Calculations on TaV₂W₂Mo (space group Amm2, No. 38) with DFT-PBEsol yield an electronic density of states near the Fermi level (within about 0.2 eV) of 0.830 states/eV per atom, a Voigt–Reuss–Hill shear modulus of 87.55 GPa, a VRH Young's modulus of 235.3 GPa, a direction-averaged ωp of 6.720 eV, a ⟨ρλ⟩ (orientational average) of 6.627 10⁻¹⁶ Ω m² and a νH of 0.344.